Simulation summary

| Crystal | System | Theory | Remark | Result |
|---|---|---|---|---|
| polar orthorhombic (Pca21) HfO2 with Be on 3.12% of the cation sites and compensating vacancies on 1.56% of the O sites | (111) film at +2% biaxial strain, one quasi-random Hf31BeO63 cell, uniform polarization reversal with the polar and spacer layers swapping roles | r²SCAN+rVV10 | not checked against measurements; another path to the same state is lower | switching barrier 75.6 meV per formula unit |
| amorphous oxide with a metal composition of In:Ga:Zn = 1:2:1 | H atom (neighbours In at 1.78 Å (which has 4 O), Zn at 1.94 Å (4 O), Ga at 2.11 Å (5 O); nearest O at 2.36 and 2.41 Å) at an O vacancy with one H 3.9 Å away (charge -1; as H on metal; the missing O was bonded to 1 In and 2 Ga; the metals nearest to the vacant site are In at 1.4 Å, Ga at 1.7 Å, Zn at 2.2 Å, Ga at 2.8 Å and Zn at 3.6 Å) | LAK on r²SCAN geometries | such values missed their lab check, which had only other elements; a learned potential made the glass; metals trap two of the electrons, and in HSE06 such forms are almost never as stable as charge +1; the sign means little, as η is near 1 | quadrupole coupling C_Q of ²H 0.046 MHz; field-gradient asymmetry η 0.90 |
| F-43m GaSb host with selenium incorporated at 1.56% of the antimony lattice positions (2.7×10²⁰ cm⁻³) | periodically repeated neutral impurity, at the pure host's r2SCAN+rVV10 lattice constants, SOC not included | LAK on r²SCAN geometries | not checked against measurements | Fermi level above the conduction band edge (undoped host with as many electrons in rigid bands) 0.349 eV; density of states at the Fermi level (undoped host with as many electrons in rigid bands) 2e+21 per eV per cm³ |
| (2×1) reconstruction of clean Si(001) | band of the bend of GeH bonded to three Si (2 modes per cell) at the reacting site after the step H2O(g) → OH* + H* (at the two atoms of one dimer (bare Si and bare Ge)), in-plane cell area of 2.4 nm² | rev-vdW-DF2 | not checked against measurements; the product may have lower forms | infrared intensity (per cell, field normal to the surface) 0.6 km/mol |